Within r2SCAN meta-GGA, Pt4CuSn in C2/m, monoclinic is found to have a Pt–Cu nearest-neighbor distance of 2.68 Å and a Pt–Sn nearest-neighbor distance of 2.70 Å. CsCuIBr6 in P1, triclinic was studied in r2SCAN+rVV10, where its electron effective mass for density of states calculations equals 9.9 m0, its effective density of states in the conduction band at 300 K equals 7.8e+20 cm⁻³, its energy separation to the next conduction band of the same spin equals 0.88 eV, its mh* equals 6.7 m0, its hole density-of-states effective mass equals 7.3 m0 and its Nv at 300 K equals 5e+20 cm⁻³. Within r2SCAN+rVV10, C8H8ClCuN2 in P-1, triclinic is found to have an incompressibility of 14 GPa. LaAgSn2Se4 in P2/m, monoclinic was studied in r2SCAN+rVV10, where its mean Bader charge on silver atoms equals 0.37 e, its mean Bader charge on lanthanum atoms equals 1.80 e, its mean Bader charge on tin atoms equals 0.95 e and its mean Bader charge on selenium atoms equals -1.02 e.